Calculated properties

With r2SCAN, we obtain for La2Pd3P4 (P-4m2) a wavelength at the reflectance minimum of 700 nm and a reflectance at the local minimum of the reflection spectrum of 35 %.
With r2SCAN, we obtain for inverse Heusler Fe₂RhGe a wavelength at the reflectance minimum of 430 nm and a reflectance at the local minimum of the reflection spectrum of 41 %.